Calculated properties

According to BEEF-vdW (VASP), O2 on Os(0001) at an oxygen coverage of 3/4 ML has an O2 dissociation activation energy Ea of 0.78 eV, an O2 dissociative adsorption energy E_ads of -2.07 eV and a work function prior to adsorption of O2 of 6.37 eV.

At the the mean of r2SCAN and BEEF-vdW level, O2 on Mo(110) at an oxygen coverage of 1/4 ML shows an O2 dissociation activation energy Ea of 0.00 eV, an O2 dissociative adsorption energy E_ads of -7.53 eV and a work function prior to adsorption of O2 of 4.76 eV.

According to PET-MAD (a learned potential), O2 on a Ru(0001)-supported Pt monolayer precovered with 1/2 ML of oxygen has an O2 dissociation activation energy Ea of 0.06 eV and an O2 dissociative adsorption energy E_ads of 0.0603 eV.

At the r2SCAN (VASP) level, O2 on strained Be(0001) (ε = +2%) with 1/2 ML O* shows an O2 dissociation activation energy Ea of 0.00 eV, an O2 dissociative adsorption energy E_ads of -12.7 eV and a work function prior to adsorption of O2 of 4.53 eV.

According to BEEF-vdW (Quantum ESPRESSO), O2 on Re(0001), with oxygen at 3/4 ML has an O2 dissociation activation energy Ea of 0.12 eV and an O2 dissociative adsorption energy E_ads of -6.42 eV.

At the PET-MAD (a learned potential) level, O2 on strained Cr(110) (ε = -3%) with 3/4 ML O* shows an O2 dissociation activation energy Ea of 0.00 eV and an O2 dissociative adsorption energy E_ads of -6.95 eV.

At the PET-MAD (a learned potential) level, O2 with 3/4 ML coadsorbed oxygen on a Pt(111)-supported Re monolayer at -4% strain shows an O2 dissociation activation energy Ea of 0.00 eV and an O2 dissociative adsorption energy E_ads of -7.27 eV.

At the the mean of r2SCAN and BEEF-vdW level, O2 on Pt(111) at +2% strain, bare shows an O2 dissociation activation energy Ea of 0.00 eV, an O2 dissociative adsorption energy E_ads of -2.42 eV and a work function prior to adsorption of O2 of 5.71 eV.

According to the mean of r2SCAN and BEEF-vdW, O2 on strained Ru(0001) (ε = +2%) with 3/4 ML O* has an O2 dissociation activation energy Ea of 0.065 eV, an O2 dissociative adsorption energy E_ads of -3.35 eV and a work function prior to adsorption of O2 of 6.50 eV.

According to the mean of r2SCAN and BEEF-vdW, O2 on clean Cu(111) under -4.5% strain has an O2 dissociation activation energy Ea of 0.00 eV, an O2 dissociative adsorption energy E_ads of -2.72 eV and a work function prior to adsorption of O2 of 5.09 eV.

According to r2SCAN (our DFT code, free layers: 2, k points: 12, layers: 4, vacuum ang: 20), O2 on Ti(0001), with oxygen at 3/8 ML, away from the pair has an O2 dissociation activation energy Ea of 0.00 eV, an O2 dissociative adsorption energy E_ads of -11.8 eV and a work function prior to adsorption of O2 of 4.33 eV.

According to BEEF-vdW (Quantum ESPRESSO, free layers: 2, k points: 12, layers: 4), O2 on adsorbate-free Au(111) has an O2 dissociation activation energy Ea of 1.6 eV, an O2 dissociative adsorption energy E_ads of 0.232 eV and a work function prior to adsorption of O2 of 5.46 eV.